Calculated properties

formula  symmetry  theory  result
Ti3Nb3Ge2Si  P-62m, #189  r²SCAN  unscreened Drude ħω_p 2.08 eV; smallest eigenvalue of the unscreened plasma frequency tensor 1.73 eV; lowest plasmon energy 19.20 eV; −Re(ε)/Im(ε) at a wavelength of 633 nm 0.17; opaque-surface solar absorptance α_sol 43 %; luminous transmittance T_lum for a 10 nm thin film 21 %
ScPd  Cmcm  r²SCAN  unscreened Drude ħω_p 4.81 eV; smallest eigenvalue of the unscreened plasma frequency tensor 3.43 eV; lowest plasmon energy 11.30 eV; −Re(ε)/Im(ε) at a wavelength of 633 nm 0.25; opaque-surface solar absorptance α_sol 43 %; luminous transmittance T_lum for a 10 nm thin film 34 %
Ca2Mg3Cu2Ga  Cm, #8  r²SCAN  unscreened Drude ħω_p 4.03 eV; smallest eigenvalue of the unscreened plasma frequency tensor 3.45 eV; lowest plasmon energy 11.28 eV; −Re(ε)/Im(ε) at a wavelength of 633 nm 0.93; opaque-surface solar absorptance α_sol 30 %; luminous transmittance T_lum for a 10 nm thin film 31 %
Hf2CuGe  P2_1/m, #11  r²SCAN  unscreened Drude ħω_p 3.80 eV; smallest eigenvalue of the unscreened plasma frequency tensor 2.93 eV; lowest plasmon energy 17.45 eV; opaque-surface solar absorptance α_sol 48 %; luminous transmittance T_lum for a 10 nm thin film 36 %; hyperbolic bandwidth 0.00 eV
Hf2TiIr2In3  Amm2, #38  r²SCAN  unscreened Drude ħω_p 2.46 eV; smallest eigenvalue of the unscreened plasma frequency tensor 1.72 eV; lowest plasmon energy 14.35 eV; opaque-surface solar absorptance α_sol 40 %; luminous transmittance T_lum for a 10 nm thin film 18 %; hyperbolic bandwidth 0.00 eV
antiperovskite Ti3TlC  -  r²SCAN  unscreened Drude ħω_p 2.35 eV; lowest plasmon energy 9.54 eV; opaque-surface solar absorptance α_sol 50 %; luminous transmittance T_lum for a 10 nm thin film 19 %; ⟨ε2^inter⟩ (800–2500 nm) 23
La2Pd6Ga  P-3m1  r²SCAN  unscreened Drude ħω_p 3.84 eV; smallest eigenvalue of the unscreened plasma frequency tensor 3.30 eV; lowest plasmon energy 9.61 eV; opaque-surface solar absorptance α_sol 47 %; luminous transmittance T_lum for a 10 nm thin film 22 %; hyperbolic bandwidth 0.00 eV
LaGaSn2  P4/mmm, #123  r²SCAN  unscreened Drude ħω_p 5.53 eV; smallest eigenvalue of the unscreened plasma frequency tensor 4.52 eV; lowest plasmon energy 13.43 eV; −Re(ε)/Im(ε) at a wavelength of 633 nm 0.81; opaque-surface solar absorptance α_sol 26 %; luminous transmittance T_lum for a 10 nm thin film 20 %
La4ScTe5  I4/mmm, #139  r2SCAN+rVV10  unscreened Drude ħω_p 3.81 eV; smallest eigenvalue of the unscreened plasma frequency tensor 3.09 eV; lowest plasmon energy 13.96 eV; opaque-surface solar absorptance α_sol 55 %; luminous transmittance T_lum for a 10 nm thin film 71 %; hyperbolic bandwidth 0.00 eV
Sc4NiZn3  P4/mmm, #123  r²SCAN  unscreened Drude ħω_p 4.59 eV; smallest eigenvalue of the unscreened plasma frequency tensor 4.27 eV; lowest plasmon energy 13.34 eV; opaque-surface solar absorptance α_sol 47 %; luminous transmittance T_lum for a 10 nm thin film 35 %; hyperbolic bandwidth 0.00 eV
SrAu2In  P6_3/mmc, #194  r²SCAN  unscreened Drude ħω_p 5.85 eV; smallest eigenvalue of the unscreened plasma frequency tensor 3.99 eV; lowest plasmon energy 8.90 eV; −Re(ε)/Im(ε) at a wavelength of 633 nm 1.3; opaque-surface solar absorptance α_sol 31 %; luminous transmittance T_lum for a 10 nm thin film 49 %
Pt3Te8  R-3  r2SCAN+rVV10  unscreened Drude ħω_p 3.97 eV; smallest eigenvalue of the unscreened plasma frequency tensor 3.59 eV; −Re(ε)/Im(ε) at a wavelength of 633 nm 0.27; opaque-surface solar absorptance α_sol 38 %; luminous transmittance T_lum for a 10 nm thin film 25 %; ⟨ε2^inter⟩ (800–2500 nm) 44